formula  case  theory  result
gaseous SF4Br⁺  singlet, in loosely held pieces, cation of: bromotetrafluorosulfur  ωB97X-D3(BJ)  Hirshfeld charge on the S atom 0.75 e; least positive Hirshfeld charge on one F atom -0.13 e; most positive Hirshfeld charge on one F atom 0.04 e; Hirshfeld charge on the Br atom 0.26 e
gaseous S(OMe)2  name: dimethoxosulfur  ωB97X-D3(BJ)  Hirshfeld charge on the S atom 0.14 e; Hirshfeld charge on each methoxo ligand -0.07 e
gaseous SF2Br  name: bromodifluorosulfur  ωB97X-D3(BJ)  Hirshfeld charge on the S atom 0.33 e; Hirshfeld charge on each F atom -0.19 e; Hirshfeld charge on the Br atom 0.04 e; Hirshfeld spin population on the S atom 0.65; Hirshfeld spin population on each F atom 0.13; Hirshfeld spin population on the Br atom 0.09
gaseous SO2Cl⁻  singlet, anion of: chlorodioxosulfur  ωB97X-D3(BJ)  Hirshfeld charge on the S atom 0.29 e; Hirshfeld charge on each O atom -0.38 e; Hirshfeld charge on the Cl atom -0.54 e
gaseous H2S⁺  doublet, cation of: hydrogen sulfide  ωB97X-D3(BJ)  Hirshfeld charge on the S atom 0.64 e; Hirshfeld charge on each H atom 0.18 e; Hirshfeld spin population on the S atom 0.95; Hirshfeld spin population on each H atom 0.02
gaseous SF2⁺  doublet, cation of: sulfur difluoride  ωB97X-D3(BJ)  Hirshfeld charge on the S atom 0.83 e; Hirshfeld charge on each F atom 0.09 e; Hirshfeld spin population on the S atom 0.75; Hirshfeld spin population on each F atom 0.12
gaseous SOF⁻  singlet, anion of: fluorooxosulfur  ωB97X-D3(BJ)  Hirshfeld charge on the S atom -0.19 e; Hirshfeld charge on the O atom -0.51 e; Hirshfeld charge on the F atom -0.30 e
gaseous SO2Br2  name: dibromodioxosulfur  ωB97X-D3(BJ)  Hirshfeld charge on the S atom 0.46 e; Hirshfeld charge on each O atom -0.26 e; Hirshfeld charge on each Br atom 0.03 e